extra O atom at an interstitial site near the amorphous HfO$_{2}$/amorphous InGa$_{3}$Zn$_{2}$O$_{8}$ interface (0.4 Å into the amorphous InGa3Zn2O8 from interface 2, bonded to 1 Ga + 1 Hf + 1 O at charge 0, bonded to 1 Ga + 2 Hf + 1 Zn at charge -2) was studied in HSE06 (remark: one site in one model; shallow levels aren't counted), where its stable charge state q at E$_{F}$ = E$_{V}$ (amorphous InGa$_{3}$Zn$_{2}$O$_{8}$) equals 0.00 e and its stable charge state at the CBM of amorphous InGa$_{3}$Zn$_{2}$O$_{8}$ equals -2 e.